formula	case	theory	remark	initial-state ΔBE(O 1s) vs. the O mean in the defect-free film [eV]	change in the atom's initial-state O 1s binding energy on introducing the defect [eV]
amorphous InGaZnO4 (a-InGaZnO4)	O atom (bonded to 1 In, 1 Ga and 2 Zn; 3.75 Å from the defect) at an O vacancy (charge 0; the missing O was bonded to 3 In and 1 Ga; nearest metals In at 1.9 Å, In at 2.0 Å, In at 2.5 Å, Ga at 2.5 Å and Ga at 2.9 Å)	r2SCAN	not checked against measurements; a learned potential made the glass; with the core hole its sign may differ	-0.16	0.06
amorphous 2:1:1 indium-gallium-zinc oxide	O atom (bonded to 2 In and 1 Ga; 2.91 Å from the defect) at interstitial H (charge -1; as H on metal; nearest metals Zn at 1.7 Å, Zn at 1.7 Å, In at 2.5 Å, Ga at 3.0 Å and Zn at 3.2 Å)	r2SCAN	not checked against measurements; a learned potential made the glass; usually not the lowest form at this charge; without the cell's charged background, about 0.2 eV higher per unit of positive charge; with the core hole its sign may differ	-0.02	-0.11
amorphous In-Ga-Zn oxide (In:Ga:Zn = 1:1:2)	O atom (bonded to 2 In and 2 Zn; 3.96 Å from the defect) at interstitial H (charge +1; as a hydroxyl; nearest metals Zn at 2.2 Å, Zn at 2.4 Å, Zn at 2.5 Å, Ga at 2.5 Å and In at 2.7 Å)	r2SCAN	not checked against measurements; a learned potential made the glass; without the cell's charged background, about 0.2 eV higher per unit of positive charge; with the core hole its sign may differ	0.29	-0.05
amorphous In-Ga-Zn oxide (In:Ga:Zn = 4:2:3)	O atom (bonded to 1 In and 3 Zn; 2.70 Å from the defect) at an O vacancy holding one H (charge +1; as H on metal; the missing O was bonded to 3 In and 1 Zn; nearest metals In at 1.9 Å, Zn at 2.0 Å, In at 2.5 Å, In at 3.1 Å and Zn at 3.5 Å)	r2SCAN	not checked against measurements; a learned potential made the glass; without the cell's charged background, about 0.2 eV higher per unit of positive charge; with the core hole its sign may differ	0.38	0.06